Formula & Symmetry & Method & Result & experiment \\
\hline
(100) B$_{2}$Pd$_{5}$ surface & C2/c, monoclinic & RPBE & work function 4.4 eV & - \\
Nb$_{2}$O$_{5}$ & C2, monoclinic & DFT (r2SCAN) & formation energy from the elements -2.5 eV per atom & Nb2O5 (phase not stated): formation enthalpy = -1903.3 kJ/mol \\
Cu2MnGeTe4 & I-42m & r²SCAN+rVV10 & largest site-resolved magnetic moment 4.32 Bohr magnetons; net magnetization 0.00 T; E(lowest non-FM order) − E(FM) -14 meV per magnetic atom & - \\
CaO$_{5}$Sn$_{2}$ & Cmcm, orthorhombic & hybrid DFT (HSE06) & net magnetic moment μ 0.0 μB per atom & - \\
(102) BeS$_{4}$Zn$_{3}$ surface & I-42m, tetragonal & DFT (r2SCAN) & specific surface energy 0.6 J/m² & - \\
MnFe2B4 & Immm & DFT (r2SCAN) & formation energy of the most stable exchange antisite pair 0.50 eV & - \\
N$_{2}$ScTi & R-3m, rhombohedral & DFT (r2SCAN) & formation energy from the elements -2.1 eV per atom & - \\
As$_{2}$LaLi$_{3}$ & P-3m1, trigonal & r²SCANh & net magnetic moment μ 0.0 μB per atom & - \\